Calculated properties

compound  space group  system  functional  remark  result
iron monosilicide  P2₁/c  +1.6% [100] uniaxial strain  r2SCAN  -  density of states within about 0.2 eV of the Fermi energy 0.522 states/eV per atom; spin polarization near the Fermi level -82.40 %; highest spin moment of any atom 1.121 μ_B; strain energy Es 3.179 meV per atom; σ (uniaxial, tension positive) 5.739 GPa
tetragonal dimolybdenum boride  -  +1% (001) biaxial strain  rSCAN  -  density of states within about 0.2 eV of the Fermi energy 0.687 states/eV per atom
Al₃NiRh  P3m1  -  HSE06  -  density of states within about 0.2 eV of the Fermi energy 0.298 states/eV per atom; Hill shear modulus 75.38 GPa; modulus of elasticity (Hill average) 193.6 GPa; C11 232.4 GPa; C12 104.7 GPa; C13 95.64 GPa
CsCl-type lanthanum arsenide  -  -  HSE06  -  density of states within about 0.2 eV of the Fermi energy 0.226 states/eV per atom; Fermi velocity averaged over the Fermi surface 5.282 10⁵ m/s
ZrWS₃Se  Pm  +3% [001] uniaxial strain  TM  -  density of states within about 0.2 eV of the Fermi energy 0.614 states/eV per atom
ZrNi2Si2  I4/mmm  +1% biaxial strain in the (001) plane  vdW-DF  -  density of states within about 0.2 eV of the Fermi energy 0.554 states/eV per atom
Nb₇Ge  I4/mmm  -  AM05  -  density of states within about 0.2 eV of the Fermi energy 1.093 states/eV per atom
BaZnIn  C2/m  -  PBEsol  -  density of states within about 0.2 eV of the Fermi energy 0.775 states/eV per atom
SbGaSe2Te  R3m  at 8 GPa  rVV10  doubtful: the average over energy may be far from the value at the Fermi level itself, and can even change the other way  density of states within about 0.2 eV of the Fermi energy 0.289 states/eV per atom
Cr4Zn2CN  P-3m1  -  r2SCAN  -  density of states within about 0.2 eV of the Fermi energy 0.750 states/eV per atom; Poisson's ratio (Hill) 0.239; aggregate compressional wave velocity VP 7.070 km s⁻¹; polycrystalline transverse sound velocity 4.142 km s⁻¹; elastic-constant Debye temperature TD 619.0 K
Ti₂GeN  P6₃/mmc  -  PBEsol  -  density of states within about 0.2 eV of the Fermi energy 0.517 states/eV per atom
MnP-type PdSn  -  -  WC  -  density of states within about 0.2 eV of the Fermi energy 0.250 states/eV per atom
Pd₃Sn  Fm-3m  -  HSEsol  -  density of states within about 0.2 eV of the Fermi energy 0.311 states/eV per atom; Fermi velocity averaged over the Fermi surface 11.23 10⁵ m/s
Y₂PdAu₃Ga₄  P-4m2  -  HSE06  -  density of states within about 0.2 eV of the Fermi energy 0.392 states/eV per atom
L12 ZrPt₃  -  -  AM05  -  density of states within about 0.2 eV of the Fermi energy 0.173 states/eV per atom
dimanganese nitride  P6₃/mmc  -  PBEsol  -  density of states within about 0.2 eV of the Fermi energy 0.853 states/eV per atom; Hill shear modulus 206.1 GPa; modulus of elasticity (Hill average) 517.5 GPa; C11 623.3 GPa; C12 175.8 GPa; C13 216.0 GPa
Na₃CrO₄  I-42m  -  MGGAC  -  density of states within about 0.2 eV of the Fermi energy 0.188 states/eV per atom; spin polarization near the Fermi level 100 %; highest spin moment of any atom 0.947 μ_B
KGdRu₂O₆  P4/mmm  -  LAK  doubtful: the cells may be in different spin or electronic states, so their differences needn't come from the stated change  density of states within about 0.2 eV of the Fermi energy 0.322 states/eV per atom
RuNi₂Ga  P4/mmm  -  HSE06  -  density of states within about 0.2 eV of the Fermi energy 0.329 states/eV per atom; spin polarization near the Fermi level -49.76 %; highest spin moment of any atom 1.395 μ_B
L12 Pt₃Ga  Pm-3m  -  mBEEF  -  density of states within about 0.2 eV of the Fermi energy 0.533 states/eV per atom; Fermi velocity averaged over the Fermi surface 3.790 10⁵ m/s
TiPt₂S₂Se₄  P3m1  under 0.5 GPa  rVV10  -  density of states within about 0.2 eV of the Fermi energy 0.319 states/eV per atom; Hill shear modulus 28.12 GPa; modulus of elasticity (Hill average) 71.39 GPa; C11 142.4 GPa; C12 47.27 GPa; C13 29.94 GPa
BaCu₂P₂  I4/mmm  -  r2SCAN  -  density of states within about 0.2 eV of the Fermi energy 0.491 states/eV per atom
SrMg₂Ag₄  I4/mmm  +1% [110] uniaxial strain  r2SCAN  doubtful  density of states within about 0.2 eV of the Fermi energy 0.327 states/eV per atom
Co₃Si₂  R-3m  -  r2SCAN  -  density of states within about 0.2 eV of the Fermi energy 0.583 states/eV per atom; spin polarization near the Fermi level -49.48 %; highest spin moment of any atom 0.562 μ_B